Simulation summary

## ZrNbNi2Ge4 (space group P4mm, No. 99)
r2SCAN results
interband ε_2 at 0.5 eV: 57
interband ε_2 at 0.75 eV: 50
interband ε_2 at 1 eV: 35
interband ε_2 at 1.25 eV: 29
interband ε_2 at 1.5 eV: 28
interband ε_2 at 2 eV: 24

## Zr3CP (space group Cmcm, No. 63)
r2SCAN results
interband ε_2 at 3 eV: 12
interband ε_2 at 5 eV: 8.9